Calculated properties

We ran HSE06 (partly with r2SCAN force constants) + T-matrix and Boltzmann transport on Sb on Ge's site in zinc-blende GeSi (F-43m) (ordered model, charge +1, no free-carrier scattering, 1e20 defects/cm³) (remark: the same calculation in r2SCAN missed its lab check on dopants that give free carriers; the real, disordered material conducts heat much less well) and found that its ⟨τ_ph-def⁻¹⟩ at 0.5 THz (IFC perturbation only) is 0.00026 ns⁻¹, its ⟨τ_ph-def⁻¹⟩ at 1 THz (IFC perturbation only) is 0.0048 ns⁻¹, its ⟨τ_ph-def⁻¹⟩ at 1.5 THz (IFC perturbation only) is 0.033 ns⁻¹, its ⟨τ_ph-def⁻¹⟩ at 2 THz (IFC perturbation only) is 0.17 ns⁻¹, its ⟨τ_ph-def⁻¹⟩ at 3 THz (IFC perturbation only) is 4.0 ns⁻¹ and its ⟨τ_ph-def⁻¹⟩ at 4 THz (IFC perturbation only) is 3.4 ns⁻¹.

When a substitutional vanadium atom in diamond-cubic Ge (Fd3̄m) (defect charge -1, spin moment 2 μ_B, concentration 1·10²⁰ cm⁻³, neglecting scattering by free electrons and holes) is calculated with r2SCAN + T-matrix and Boltzmann transport (remark: this method missed its lab check on dopants that give free carriers; leaves out scattering by the defect's spin or reorientation), the ⟨τ_ph-def⁻¹⟩ at 0.5 THz (IFC perturbation only) is 0.062 ns⁻¹, the ⟨τ_ph-def⁻¹⟩ at 1 THz (IFC perturbation only) is 1.2 ns⁻¹, the ⟨τ_ph-def⁻¹⟩ at 1.5 THz (IFC perturbation only) is 11 ns⁻¹, the ⟨τ_ph-def⁻¹⟩ at 2 THz (IFC perturbation only) is 97 ns⁻¹, the ⟨τ_ph-def⁻¹⟩ at 3 THz (IFC perturbation only) is 57 ns⁻¹ and the ⟨τ_ph-def⁻¹⟩ at 4 THz (IFC perturbation only) is 9.0 ns⁻¹.

We ran PBEsol (partly with r2SCAN force constants) + T-matrix and Boltzmann transport on magnesium-site vanadium in B1 MgO (neutral defect with 3 unpaired electrons, concentration 1 × 10²⁰ cm⁻³) (remark: the same calculation in r2SCAN missed its lab check; leaves out scattering by the defect's spin or reorientation) and found that its ⟨τ_ph-def⁻¹⟩ at 2 THz (IFC perturbation only) is 0.092 ns⁻¹, its ⟨τ_ph-def⁻¹⟩ at 3 THz (IFC perturbation only) is 0.40 ns⁻¹, its ⟨τ_ph-def⁻¹⟩ at 4 THz (IFC perturbation only) is 1.1 ns⁻¹, its ⟨τ_ph-def⁻¹⟩ at 6 THz (IFC perturbation only) is 4.4 ns⁻¹, its ⟨τ_ph-def⁻¹⟩ at 8 THz (IFC perturbation only) is 16 ns⁻¹ and its ⟨τ_ph-def⁻¹⟩ at 12 THz (IFC perturbation only) is 42 ns⁻¹.

When N on P's site in zinc-blende InP (F-43m) (neutral, 1e20 defects/cm³) is calculated with PBEsol (partly with r2SCAN force constants) + T-matrix and Boltzmann transport (remark: the same calculation in r2SCAN missed its lab check), the ⟨τ_ph-def⁻¹⟩ at 0.5 THz (IFC perturbation only) is 0.0071 ns⁻¹, the ⟨τ_ph-def⁻¹⟩ at 1 THz (IFC perturbation only) is 0.31 ns⁻¹, the ⟨τ_ph-def⁻¹⟩ at 1.5 THz (IFC perturbation only) is 5.9 ns⁻¹, the ⟨τ_ph-def⁻¹⟩ at 2 THz (IFC perturbation only) is 49 ns⁻¹ and the ⟨τ_ph-def⁻¹⟩ at 3 THz (IFC perturbation only) is 22 ns⁻¹.

We ran HSE06 (partly with r2SCAN force constants) + T-matrix and Boltzmann transport on Na on Hf's site in monoclinic HfO2 (P21/c) (charge -3, no free-carrier scattering, 1e20 defects/cm³) (remark: the same calculation in r2SCAN missed its lab check on dopants that give free carriers; the defect's scattering is probably a little low; the host's anharmonic force constants fit less well than usual) and found that its ⟨τ_ph-def⁻¹⟩ at 1.5 THz (IFC perturbation only) is 7.6 ns⁻¹, its ⟨τ_ph-def⁻¹⟩ at 2 THz (IFC perturbation only) is 53 ns⁻¹, its ⟨τ_ph-def⁻¹⟩ at 3 THz (IFC perturbation only) is 110 ns⁻¹, its ⟨τ_ph-def⁻¹⟩ at 4 THz (IFC perturbation only) is 87 ns⁻¹, its ⟨τ_ph-def⁻¹⟩ at 6 THz (IFC perturbation only) is 120 ns⁻¹ and its ⟨τ_ph-def⁻¹⟩ at 8 THz (IFC perturbation only) is 110 ns⁻¹.

When Hf_C in 3C-SiC (F4̄3m) (uncharged, Hf shifted off its lattice site, akin to an interstitial next to a vacancy, 1E20 defects per cm³) is calculated with HSE06 (partly with r2SCAN force constants) + T-matrix and Boltzmann transport (remark: the same calculation in r2SCAN missed its lab check; from a small supercell, whose images affect the defect strongly), the ⟨τ_ph-def⁻¹⟩ at 2 THz (IFC perturbation only) is 0.45 ns⁻¹, the ⟨τ_ph-def⁻¹⟩ at 3 THz (IFC perturbation only) is 3.0 ns⁻¹, the ⟨τ_ph-def⁻¹⟩ at 4 THz (IFC perturbation only) is 17 ns⁻¹, the ⟨τ_ph-def⁻¹⟩ at 6 THz (IFC perturbation only) is 180 ns⁻¹, the ⟨τ_ph-def⁻¹⟩ at 8 THz (IFC perturbation only) is 200 ns⁻¹ and the ⟨τ_ph-def⁻¹⟩ at 12 THz (IFC perturbation only) is 150 ns⁻¹.

We ran r2SCAN + T-matrix and Boltzmann transport on Nb_C in cubic diamond (C) (charge state +1, off-center Nb, free-carrier scattering neglected, defect concentration 1×10²⁰ cm⁻³) (remark: this method missed its lab check on dopants that give free carriers) and found that its ⟨τ_ph-def⁻¹⟩ at 4 THz (IFC perturbation only) is 0.39 ns⁻¹, its ⟨τ_ph-def⁻¹⟩ at 6 THz (IFC perturbation only) is 2.1 ns⁻¹, its ⟨τ_ph-def⁻¹⟩ at 8 THz (IFC perturbation only) is 7.4 ns⁻¹, its ⟨τ_ph-def⁻¹⟩ at 12 THz (IFC perturbation only) is 61 ns⁻¹, its ⟨τ_ph-def⁻¹⟩ at 16 THz (IFC perturbation only) is 190 ns⁻¹ and its ⟨τ_ph-def⁻¹⟩ at 24 THz (IFC perturbation only) is 150 ns⁻¹.

When N on As's site in zinc-blende InAs (F-43m) (neutral, 1e20 defects/cm³) is calculated with HSE06 (partly with r2SCAN force constants) + T-matrix and Boltzmann transport (remark: the same calculation in r2SCAN missed its lab check), the ⟨τ_ph-def⁻¹⟩ at 0.5 THz (IFC perturbation only) is 0.011 ns⁻¹, the ⟨τ_ph-def⁻¹⟩ at 1 THz (IFC perturbation only) is 0.61 ns⁻¹, the ⟨τ_ph-def⁻¹⟩ at 1.5 THz (IFC perturbation only) is 12 ns⁻¹ and the ⟨τ_ph-def⁻¹⟩ at 2 THz (IFC perturbation only) is 68 ns⁻¹.

When C_O in tetragonal GeO₂ (charge q = 0, n_def = 1×10²⁰ cm⁻³) is calculated with HSE06 (partly with r2SCAN force constants) + T-matrix and Boltzmann transport (remark: the same calculation in r2SCAN missed its lab check; the change in the bonds probably reaches beyond the atoms calculated), the ⟨τ_ph-def⁻¹⟩ at 1.5 THz (IFC perturbation only) is 0.27 ns⁻¹, the ⟨τ_ph-def⁻¹⟩ at 2 THz (IFC perturbation only) is 0.90 ns⁻¹, the ⟨τ_ph-def⁻¹⟩ at 3 THz (IFC perturbation only) is 6.6 ns⁻¹, the ⟨τ_ph-def⁻¹⟩ at 4 THz (IFC perturbation only) is 41 ns⁻¹, the ⟨τ_ph-def⁻¹⟩ at 6 THz (IFC perturbation only) is 48 ns⁻¹ and the ⟨τ_ph-def⁻¹⟩ at 8 THz (IFC perturbation only) is 28 ns⁻¹.

When Sb on P's site in zinc-blende AlP (F-43m) (neutral, 1e20 defects/cm³) is calculated with PBEsol (partly with r2SCAN force constants) + T-matrix and Boltzmann transport (remark: the same calculation in r2SCAN missed its lab check), the ⟨τ_ph-def⁻¹⟩ at 1 THz (IFC perturbation only) is 0.018 ns⁻¹, the ⟨τ_ph-def⁻¹⟩ at 1.5 THz (IFC perturbation only) is 0.12 ns⁻¹, the ⟨τ_ph-def⁻¹⟩ at 2 THz (IFC perturbation only) is 0.61 ns⁻¹, the ⟨τ_ph-def⁻¹⟩ at 3 THz (IFC perturbation only) is 15 ns⁻¹, the ⟨τ_ph-def⁻¹⟩ at 4 THz (IFC perturbation only) is 50 ns⁻¹ and the ⟨τ_ph-def⁻¹⟩ at 6 THz (IFC perturbation only) is 32 ns⁻¹.

We ran r2SCAN + T-matrix and Boltzmann transport on H_As in ZB GaAs (uncharged, H shifted off its lattice site, akin to an interstitial next to a vacancy, 1E20 defects per cm³) (remark: this method missed its lab check; rough, as an atom is too loosely held to be harmonic) and found that its ⟨τ_ph-def⁻¹⟩ at 0.5 THz (IFC perturbation only) is 1.1 ns⁻¹, its ⟨τ_ph-def⁻¹⟩ at 1 THz (IFC perturbation only) is 55 ns⁻¹, its ⟨τ_ph-def⁻¹⟩ at 1.5 THz (IFC perturbation only) is 47 ns⁻¹, its ⟨τ_ph-def⁻¹⟩ at 2 THz (IFC perturbation only) is 84 ns⁻¹, its ⟨τ_ph-def⁻¹⟩ at 3 THz (IFC perturbation only) is 78 ns⁻¹ and its ⟨τ_ph-def⁻¹⟩ at 4 THz (IFC perturbation only) is 160 ns⁻¹.

When As_Ga in alpha-Ga₂O₃ (charge q = 0, n_def = 1×10²⁰ cm⁻³) is calculated with r2SCAN + T-matrix and Boltzmann transport (remark: this method missed its lab check), the ⟨τ_ph-def⁻¹⟩ at 1.5 THz (IFC perturbation only) is 2.0 ns⁻¹, the ⟨τ_ph-def⁻¹⟩ at 2 THz (IFC perturbation only) is 9.5 ns⁻¹, the ⟨τ_ph-def⁻¹⟩ at 3 THz (IFC perturbation only) is 130 ns⁻¹, the ⟨τ_ph-def⁻¹⟩ at 4 THz (IFC perturbation only) is 80 ns⁻¹, the ⟨τ_ph-def⁻¹⟩ at 6 THz (IFC perturbation only) is 38 ns⁻¹ and the ⟨τ_ph-def⁻¹⟩ at 8 THz (IFC perturbation only) is 57 ns⁻¹.

We ran r2SCAN + T-matrix and Boltzmann transport on Mo_Ga in 3C-GaP (defect charge +1, spin moment 2 μ_B, concentration 1·10²⁰ cm⁻³, neglecting scattering by free electrons and holes) (remark: this method missed its lab check on dopants that give free carriers; the defect's scattering is probably a little low; leaves out scattering by the defect's spin or reorientation) and found that its ⟨τ_ph-def⁻¹⟩ at 0.5 THz (IFC perturbation only) is 0.0058 ns⁻¹, its ⟨τ_ph-def⁻¹⟩ at 1 THz (IFC perturbation only) is 0.11 ns⁻¹, its ⟨τ_ph-def⁻¹⟩ at 1.5 THz (IFC perturbation only) is 0.68 ns⁻¹, its ⟨τ_ph-def⁻¹⟩ at 2 THz (IFC perturbation only) is 2.9 ns⁻¹ and its ⟨τ_ph-def⁻¹⟩ at 3 THz (IFC perturbation only) is 21 ns⁻¹.

We ran r2SCAN + T-matrix and Boltzmann transport on N on O's site in bixbyite In2O3 (Ia-3) (neutral, 1 unpaired electron, 1e20 defects/cm³) (remark: this method missed its lab check; leaves out scattering by the defect's spin or reorientation) and found that its ⟨τ_ph-def⁻¹⟩ at 0.5 THz (IFC perturbation only) is 0.016 ns⁻¹, its ⟨τ_ph-def⁻¹⟩ at 1 THz (IFC perturbation only) is 0.26 ns⁻¹, its ⟨τ_ph-def⁻¹⟩ at 1.5 THz (IFC perturbation only) is 1.5 ns⁻¹, its ⟨τ_ph-def⁻¹⟩ at 2 THz (IFC perturbation only) is 5.3 ns⁻¹, its ⟨τ_ph-def⁻¹⟩ at 3 THz (IFC perturbation only) is 18 ns⁻¹ and its ⟨τ_ph-def⁻¹⟩ at 4 THz (IFC perturbation only) is 18 ns⁻¹.

We ran HSE06 (partly with r2SCAN force constants) + T-matrix and Boltzmann transport on Se_As in zinc-blende AlAs (F4̄3m) (charge +1, defect conc. 1E20 cm-3, w/o free-carrier scattering) (remark: the same calculation in r2SCAN missed its lab check on dopants that give free carriers; the defect's scattering is probably a little low; the change in the bonds probably reaches beyond the atoms calculated) and found that its ⟨τ_ph-def⁻¹⟩ at 0.5 THz (IFC perturbation only) is 0.00055 ns⁻¹, its ⟨τ_ph-def⁻¹⟩ at 1 THz (IFC perturbation only) is 0.010 ns⁻¹, its ⟨τ_ph-def⁻¹⟩ at 1.5 THz (IFC perturbation only) is 0.070 ns⁻¹, its ⟨τ_ph-def⁻¹⟩ at 2 THz (IFC perturbation only) is 0.44 ns⁻¹, its ⟨τ_ph-def⁻¹⟩ at 3 THz (IFC perturbation only) is 4.9 ns⁻¹ and its ⟨τ_ph-def⁻¹⟩ at 4 THz (IFC perturbation only) is 2.8 ns⁻¹.

We ran r2SCAN + T-matrix and Boltzmann transport on N_As in c-BAs (charge state -1, 1 unpaired electron, off-center N, free-carrier scattering neglected, defect concentration 1×10²⁰ cm⁻³) (remark: this method missed its lab check on dopants that give free carriers; leaves out scattering by the defect's spin or reorientation) and found that its ⟨τ_ph-def⁻¹⟩ at 1.5 THz (IFC perturbation only) is 0.41 ns⁻¹, its ⟨τ_ph-def⁻¹⟩ at 2 THz (IFC perturbation only) is 1.4 ns⁻¹, its ⟨τ_ph-def⁻¹⟩ at 3 THz (IFC perturbation only) is 12 ns⁻¹, its ⟨τ_ph-def⁻¹⟩ at 4 THz (IFC perturbation only) is 65 ns⁻¹, its ⟨τ_ph-def⁻¹⟩ at 6 THz (IFC perturbation only) is 54 ns⁻¹ and its ⟨τ_ph-def⁻¹⟩ at 8 THz (IFC perturbation only) is 65 ns⁻¹.

We ran PBEsol (partly with r2SCAN force constants) + T-matrix and Boltzmann transport on Er on Al's site in α-Al2O3 (R-3c) (neutral, 1e20 defects/cm³) (remark: the same calculation in r2SCAN missed its lab check) and found that its ⟨τ_ph-def⁻¹⟩ at 2 THz (IFC perturbation only) is 0.57 ns⁻¹, its ⟨τ_ph-def⁻¹⟩ at 3 THz (IFC perturbation only) is 3.6 ns⁻¹, its ⟨τ_ph-def⁻¹⟩ at 4 THz (IFC perturbation only) is 17 ns⁻¹, its ⟨τ_ph-def⁻¹⟩ at 6 THz (IFC perturbation only) is 140 ns⁻¹, its ⟨τ_ph-def⁻¹⟩ at 8 THz (IFC perturbation only) is 120 ns⁻¹ and its ⟨τ_ph-def⁻¹⟩ at 12 THz (IFC perturbation only) is 130 ns⁻¹.

When Se on Si's site in diamond cubic Si (Fd-3m) (charge +2, no free-carrier scattering, 1e20 defects/cm³) is calculated with r2SCAN + T-matrix and Boltzmann transport (remark: this method missed its lab check on dopants that give free carriers), the ⟨τ_ph-def⁻¹⟩ at 1 THz (IFC perturbation only) is 0.023 ns⁻¹, the ⟨τ_ph-def⁻¹⟩ at 1.5 THz (IFC perturbation only) is 0.13 ns⁻¹, the ⟨τ_ph-def⁻¹⟩ at 2 THz (IFC perturbation only) is 0.47 ns⁻¹, the ⟨τ_ph-def⁻¹⟩ at 3 THz (IFC perturbation only) is 3.8 ns⁻¹, the ⟨τ_ph-def⁻¹⟩ at 4 THz (IFC perturbation only) is 31 ns⁻¹ and the ⟨τ_ph-def⁻¹⟩ at 6 THz (IFC perturbation only) is 22 ns⁻¹.

When Sn_P in zinc-blende BP (charge -1, defect conc. 1E20 cm-3, w/o free-carrier scattering) is calculated with PBEsol (partly with r2SCAN force constants) + T-matrix and Boltzmann transport (remark: the same calculation in r2SCAN missed its lab check on dopants that give free carriers), the ⟨τ_ph-def⁻¹⟩ at 1.5 THz (IFC perturbation only) is 0.0087 ns⁻¹, the ⟨τ_ph-def⁻¹⟩ at 2 THz (IFC perturbation only) is 0.027 ns⁻¹, the ⟨τ_ph-def⁻¹⟩ at 3 THz (IFC perturbation only) is 0.14 ns⁻¹, the ⟨τ_ph-def⁻¹⟩ at 4 THz (IFC perturbation only) is 0.56 ns⁻¹, the ⟨τ_ph-def⁻¹⟩ at 6 THz (IFC perturbation only) is 13 ns⁻¹ and the ⟨τ_ph-def⁻¹⟩ at 8 THz (IFC perturbation only) is 51 ns⁻¹.

When Sr_Al in w-AlN (charge -1, defect conc. 1E20 cm-3, w/o free-carrier scattering) is calculated with HSE06 (partly with r2SCAN force constants) + T-matrix and Boltzmann transport (remark: the same calculation in r2SCAN missed its lab check on dopants that give free carriers; the defect's scattering is probably a little low), the ⟨τ_ph-def⁻¹⟩ at 2 THz (IFC perturbation only) is 1.6 ns⁻¹, the ⟨τ_ph-def⁻¹⟩ at 3 THz (IFC perturbation only) is 14 ns⁻¹, the ⟨τ_ph-def⁻¹⟩ at 4 THz (IFC perturbation only) is 160 ns⁻¹, the ⟨τ_ph-def⁻¹⟩ at 6 THz (IFC perturbation only) is 160 ns⁻¹, the ⟨τ_ph-def⁻¹⟩ at 8 THz (IFC perturbation only) is 110 ns⁻¹ and the ⟨τ_ph-def⁻¹⟩ at 12 THz (IFC perturbation only) is 59 ns⁻¹.

We ran r2SCAN + T-matrix and Boltzmann transport on Alᵢ in beta-Si₃N₄ (charge +3, defect conc. 1E20 cm-3, w/o free-carrier scattering) (remark: this method missed its lab check on dopants that give free carriers; the defect's scattering is probably a little low; this method makes the pure crystal's conductivity far too high) and found that its ⟨τ_ph-def⁻¹⟩ at 2 THz (IFC perturbation only) is 0.39 ns⁻¹, its ⟨τ_ph-def⁻¹⟩ at 3 THz (IFC perturbation only) is 4.6 ns⁻¹, its ⟨τ_ph-def⁻¹⟩ at 4 THz (IFC perturbation only) is 7.8 ns⁻¹, its ⟨τ_ph-def⁻¹⟩ at 6 THz (IFC perturbation only) is 110 ns⁻¹, its ⟨τ_ph-def⁻¹⟩ at 8 THz (IFC perturbation only) is 100 ns⁻¹ and its ⟨τ_ph-def⁻¹⟩ at 12 THz (IFC perturbation only) is 110 ns⁻¹.

We ran HSE06 (partly with r2SCAN force constants) + T-matrix and Boltzmann transport on B_In in ZnInGaO₄ (R3m) (ordered structure, neutral defect, B relaxed off-site, resembling an interstitial–vacancy pair, defect concentration 1×10²⁰ cm⁻³) (remark: the same calculation in r2SCAN missed its lab check; the real, disordered material conducts heat much less well) and found that its ⟨τ_ph-def⁻¹⟩ at 0.5 THz (IFC perturbation only) is 0.12 ns⁻¹, its ⟨τ_ph-def⁻¹⟩ at 1 THz (IFC perturbation only) is 2.1 ns⁻¹, its ⟨τ_ph-def⁻¹⟩ at 1.5 THz (IFC perturbation only) is 13 ns⁻¹, its ⟨τ_ph-def⁻¹⟩ at 2 THz (IFC perturbation only) is 50 ns⁻¹, its ⟨τ_ph-def⁻¹⟩ at 3 THz (IFC perturbation only) is 93 ns⁻¹ and its ⟨τ_ph-def⁻¹⟩ at 4 THz (IFC perturbation only) is 140 ns⁻¹.

When Al on Sn's site in rutile SnO2 (P42/mnm) (charge -1, no free-carrier scattering, 1e20 defects/cm³) is calculated with PBEsol (partly with r2SCAN force constants) + T-matrix and Boltzmann transport (remark: the same calculation in r2SCAN missed its lab check on dopants that give free carriers; the defect's scattering is probably a little low), the ⟨τ_ph-def⁻¹⟩ at 1.5 THz (IFC perturbation only) is 0.45 ns⁻¹, the ⟨τ_ph-def⁻¹⟩ at 2 THz (IFC perturbation only) is 1.5 ns⁻¹, the ⟨τ_ph-def⁻¹⟩ at 3 THz (IFC perturbation only) is 15 ns⁻¹, the ⟨τ_ph-def⁻¹⟩ at 4 THz (IFC perturbation only) is 40 ns⁻¹, the ⟨τ_ph-def⁻¹⟩ at 6 THz (IFC perturbation only) is 37 ns⁻¹ and the ⟨τ_ph-def⁻¹⟩ at 8 THz (IFC perturbation only) is 96 ns⁻¹.

When Nb_Zn in wurtzite ZnO (charge +3, defect conc. 1E20 cm-3, w/o free-carrier scattering) is calculated with PBEsol (partly with r2SCAN force constants) + T-matrix and Boltzmann transport (remark: the same calculation in r2SCAN missed its lab check on dopants that give free carriers; the defect's scattering is probably a little low; the change in the bonds probably reaches beyond the atoms calculated; the longest shear waves are probably too slow), the ⟨τ_ph-def⁻¹⟩ at 0.5 THz (IFC perturbation only) is 0.31 ns⁻¹ and the ⟨τ_ph-def⁻¹⟩ at 1 THz (IFC perturbation only) is 3.1 ns⁻¹.